First-principles data

- Mo$_{15}$Se$_{19}$ in R$\bar{3}$c, rhombohedral, (10$\bar{1}$4) facet: RPBE adsorption energy of CO by RPBE -1.16 eV
- LaRh$_3$Si$_2$ in Imma, orthorhombic, (101) facet: RPBE adsorption energy of CO by RPBE -1.655 eV
- chalcopyrite CuAlSe$_2$ in I$\bar{4}$2d, tetragonal, (110) facet: RPBE (remark: relaxed again to a volume 10% larger than its try's) adsorption energy of CO by RPBE -0.49 eV
- Ba$_2$MgCu$_2$ in Immm, orthorhombic, (011) facet: RPBE adsorption energy of CO by RPBE -0.91 eV